CdTe, Cl migration by the interstitial mechanism, zinc-blende, charge +1 / r²SCAN (remark: this method missed its lab check) / migration barrier (in all three dimensions): 0.56 eV
(10-12)-oriented AgBaSb surface (P63/mmc), top layer AgSb, then 2 Ba, from the bulk band edges / HSE / ionization energy: 3.2 eV
BaS3 (barium trisulfide) (P-421m), substitutional arsenic on the sulfur site, Wyckoff 2c, x = 0, y = 0.5, z = 0.21, in the chemical potential limit that most favors the defect / r²SCAN+rVV10 with HSE06 band edges / formation energy with Fermi level at valence band top (charge +1): 0.69 eV / formation energy with Fermi level at valence band top (charge 0): 1.12 eV / formation energy with Fermi level at valence band top (charge -1): 2.40 eV
Sr2GaNbO6 (I4/m), N on O's site, site 4e at 0 0 0.25 / r²SCAN with HSE06 band edges / unpaired electrons (charge +3): 2 / unpaired electrons (charge +2): 1 / unpaired electrons (charge 0): 1 / unpaired electrons (charge -1): 0.00